First-principles data

MgTi10WO24 [Immm, #71]
functional: DFT-HSE06
computed band gap: 3.3 eV

Sn3Te2Se [Cm, #8]
functional: DFT-HSE06
computed band gap: 0.2 eV

Hg6GeTe4S4 [F-43m, #216]
functional: DFT-HSE06
computed band gap: 0.4 eV

LuPO4 [Cmcm]
functional: DFT-HSE06
computed band gap: 7.7 eV
lab value: LuPO4 (I41/amd): band gap = 8.27 eV (approximate value)

PbZnO2 [Pbca, #61]
functional: DFT-r2SCAN
computed band gap: 2.5 eV

antiperovskite Ni3ZnN
functional: DFT-r2SCAN
computed band gap: 0.0 eV
lab value: band gap = 0 eV (perovskite, a metal, no gap)

MgZrN2 [R-3m, #166]
functional: DFT-HSE06
computed band gap: 2.0 eV

Cs2CuVTe3S [P-1, #2]
functional: DFT-HSE06
computed band gap: 1.5 eV

HgIn2Te3Se [P1, #1]
functional: r2SCAN+rVV10
computed band gap: 0.9 eV

MgB4 [Pnma, #62]
functional: DFT-HSE06
computed band gap: 0.7 eV

AuGaO2 [R-3m, #166]
functional: DFT-HSE06
computed band gap: 1.1 eV

Sr4Bi3PaO12 [P-1, #2]
functional: DFT-HSE06
computed band gap: 1.1 eV

AgZn2GaTe4 [I-42m]
functional: DFT-r2SCAN
computed band gap: 1.2 eV

CaLa(O2)2F [Cm, #8]
functional: DFT-HSE06
computed band gap: 4.8 eV

Mg3Ni20B6 [Fm-3m]
functional: DFT-PBEsol
computed band gap: 0.0 eV

W5MoTe12 [P-62m]
functional: DFT-HSE06
computed band gap: 1.4 eV